Simulation summary

compound & space group & case & theory & remark & result \\
\hline
ordered Cs1.5K0.5AuAs0.5P0.5 & #6 & - & PBE0 & - & calculated VBM–CBM gap 2.09 eV \\
NaLaSeS & C2/m & - & PBEsol+D3(BJ) & - & atomic volume 24.8 Å³ per atom \\
HfNb3N4 & Pmmm & - & r2SCAN & - & formation enthalpy -1.37 eV/atom \\
Cs2P2SO5 & #44 & +2% biaxial strain in the (001) plane & PBEsol & - & lowest optical phonon frequency at Γ (imaginary shown as negative) -57.45 cm-1; mean high-frequency relative permittivity 2.402; n_avg (long-wavelength limit, mean over directions) 1.550 \\
ordered Cd0.4Zn0.6S0.6Se0.4 & #44 & - & r²SCAN+D3(BJ)-ATM & - & atomic volume 22.8 Å³ per atom \\
SrGa2O4 & #4 & - & HSE06 & without LO-TO splitting & highest optical phonon frequency at Γ 795 cm-1 \\
Ti6GaSi & #187 & - & HSE06 & - & mean density of states in a window of roughly ±0.2 eV centred on E_F 0.401 states/eV per atom \\
YTiNO2 & #24 & - & MACE-MPA-0 (machine-learned potential) & - & shear modulus (VRH average) 84.54 GPa; E_VRH 220.7 GPa; ν_H 0.305; longitudinal wave speed c_L in a polycrystal 7.679 km s⁻¹; polycrystalline transverse sound velocity 4.066 km s⁻¹; elastic Debye temperature θ_D 593.1 K \\
ordered Cd0.75Hg0.25S0.5Te0.5 & #156 & -1% uniaxial strain along [0001] & r2SCAN & - & strain-induced change in total energy 0.553 meV/atom; uniaxial tensile stress (negative in compression) -0.584 GPa \\
Au2CaSiSe2Te2 & #5 & - & rev-vdW-DF2 & doubtful: the cell's symmetry or starting geometry may have kept it from a lower structure & calculated VBM–CBM gap 0.00 eV \\
ZnTiTa & #129 & - & PBEsol & - & atomic volume 16.1 Å³ per atom \\
BaPtTeO6 & #149 & - & r2SCAN & - & calculated min. direct gap 2.656 eV \\